When a substitutional Zr impurity at the Nb site (Zr_Nb) (site 1 of 2) in trigonal TaNb2N3 (P-3m1, no. 164) (1 out of 16) is calculated with PBEsol, the substitution energy E_sub is -1.1 eV. When a substitutional Ag impurity at the Pd site (Ag_Pd) (next to 4 Au and 8 Pd) in tetragonal Pd5Au2Cu (I4/mmm, no. 139) (1 out of 20) is calculated with r²SCAN+SOC, the substitution energy E_sub is 0.0 eV. When a substitutional P impurity at the O site (P_O) (site 2 of 3) in orthorhombic Ba2Sc2O5 (Pbam, no. 55) (1 out of 20) is calculated with r2SCAN, the substitution energy E_sub is 6.5 eV. We ran MACE-MPA-0 (machine-learned potential) on Cd substituting for Zn in Ca3Pt7Zn2 (C2/m) (1 in 6) and found that its substitution energy E_sub is 0.9 eV. When P substituting for Se in TlAuSe (C2/m) (1 in 12) is calculated with HSE06 (remark: doubtful: it includes the strain energy of another functional's geometry), the substitution energy E_sub is 1.8 eV. We ran r2SCAN on a substitutional Ni impurity at the Al site (Ni_Al) (11-fold site) in tetragonal ZrPdAl5 (P4/mmm, no. 123) (1 out of 20) and found that its substitution energy E_sub is -0.5 eV. We ran r2SCAN on In substituting for Sn in Mg9GaSn2 (P4/mmm) (1 in 8) and found that its substitution energy E_sub is 0.2 eV. We ran HSE06 on a substitutional Pt impurity at the In site (Pt_In) in thortveitite-type indium disilicate (1 out of 6) and found that its substitution energy E_sub is 4.8 eV. We ran r2SCAN on Sb substituting for P (8-fold site) in NiZrP2 (P4/nmm) (1 in 16) and found that its substitution energy E_sub is 1.6 eV. When a substitutional Ag impurity at the Ni site (Ag_Ni) in tetragonal ZrIr2Ni (P4/mmm, no. 123) (1 out of 8) is calculated with MS-B86bl (remark: doubtful: it includes the strain energy of another functional's geometry), the substitution energy E_sub is 1.1 eV. When a substitutional In impurity at the Ge site (In_Ge) (site 2 of 3) in rhombohedral SnGe3Si10 (R3m, no. 160) (1 out of 9) is calculated with r2SCAN, the substitution energy E_sub is 0.8 eV. We ran PBEsol on a substitutional Li impurity at the Ga site (Li_Ga) in tetragonal Fe6GaSi (P4/mmm, no. 123) (1 out of 4) and found that its substitution energy E_sub is 1.7 eV. We ran optB86b-vdW on a substitutional Pt impurity at the Pd site (Pt_Pd) in pyrite-type palladium pernitride (1 out of 16) (remark: doubtful: it includes the strain energy of another functional's geometry) and found that its substitution energy E_sub is 0.3 eV. When a substitutional Pb impurity at the In site (Pb_In) (site 2 of 3) in rhombohedral ordered In0.375Ga0.5Al0.125N (R3m, no. 160) (1 out of 9) is calculated with TM (remark: doubtful: it includes the strain energy of another functional's geometry), the substitution energy E_sub is 2.1 eV. We ran LDA on Si substituting for P in Al2PBi (I-42d) (1 in 8) (remark: doubtful: it includes the strain energy of another functional's geometry) and found that its substitution energy E_sub is 1.9 eV. We ran r²SCAN+rVV10 on a substitutional Ir impurity at the Co site (Ir_Co) in tetragonal TaCoAl5 (P4/mmm, no. 123) (1 out of 4) and found that its substitution energy E_sub is -1.0 eV. We ran MACE-MPA-0 (machine-learned potential) on a substitutional Si impurity at the C site (Si_C) (site 3 of 3) in trigonal TaNb5C6 (P-3m1, no. 164) (1 out of 24) and found that its substitution energy E_sub is 2.2 eV. When a substitutional Ge impurity at the N site (Ge_N) (5-fold site) in orthorhombic CsLi2H6N3 (Cmcm, no. 63) (1 out of 12) is calculated with vdW-DF (remark: doubtful: it includes the strain energy of another functional's geometry), the substitution energy E_sub is 2.4 eV. We ran GAM on a substitutional K impurity at the Li site (K_Li) (site 2 of 2) in Föppl-structure lithium peroxide (1 out of 16) and found that its substitution energy E_sub is 3.5 eV. When a substitutional I impurity at the Te site (I_Te) in orthorhombic ScTeS (Cmcm, no. 63) (1 out of 12) is calculated with optB88-vdW (remark: doubtful: it includes the strain energy of another functional's geometry), the substitution energy E_sub is -0.5 eV. When a substitutional Ge impurity at the Pd site (Ge_Pd) in kotulskite (palladium monotelluride) (P6_3/mmc, no. 194) (1 out of 16) is calculated with r2SCAN (remark: doubtful), the substitution energy E_sub is 1.3 eV. When P substituting for Si (next to 2 Ge and 2 Si) in Sn5Ge3Si4 (Pm) (1 in 8) is calculated with PET-OMat-S (machine-learned potential), the substitution energy E_sub is 0.3 eV. We ran SOGGA on a substitutional vanadium impurity at the Mo site in wolframite-type magnesium molybdate (P2/c, no. 13) (1 out of 4) and found that its substitution energy E_sub is 1.2 eV. When W substituting for Nb in TiNbCo6 (P-6m2) (1 in 6) is calculated with HSE06, the substitution energy E_sub is 0.5 eV. When a substitutional W impurity at the Hf site (W_Hf) in tetragonal ordered Mg0.5Zn0.5Hf0.5Zr0.5 (P4mm, no. 99) (1 out of 8) is calculated with HSE06 (remark: doubtful: the cell isn't fully relaxed), the substitution energy E_sub is 1.6 eV. We ran HSE06 on W substituting for V in Sc2VNi9 (P4/mmm) (1 in 4) (remark: doubtful: it includes the strain energy of another functional's geometry) and found that its substitution energy E_sub is 0.5 eV. We ran rVV10 on a substitutional Cl impurity at the F site (Cl_F) in monoclinic SnFBr (P2_1/m, no. 11) (1 out of 12) and found that its substitution energy E_sub is 2.2 eV. When Ti substituting for Sc (site 2 of 2) in Sc2BiSbTe6 (P1) (1 in 6) is calculated with HSE06+D3(BJ) (remark: doubtful: it includes the strain energy of another functional's geometry), the substitution energy E_sub is 1.7 eV. We ran r²SCAN+rVV10+SOC on a substitutional As impurity at the Se site (As_Se) (3-fold site) in monoclinic In2ZrSe3 (P2_1/m, no. 11) (1 out of 12) and found that its substitution energy E_sub is 1.2 eV. We ran BEEF-vdW on a substitutional Ta impurity at the Zr site (Ta_Zr) (site 4 of 6) in monoclinic Zr10IrSb5 (C2, no. 5) (1 out of 20) and found that its substitution energy E_sub is 1.2 eV. When a substitutional Ca impurity at the Sr site (Ca_Sr) in monoclinic SrIrGe2 (C2/c, no. 15) (1 out of 8) is calculated with PBEsol, the substitution energy E_sub is 0.1 eV. When Zr substituting for Ca (20-fold site) in Ca3Pd2Au7 (C2/m) (1 in 9) is calculated with HSE06, the substitution energy E_sub is 2.0 eV.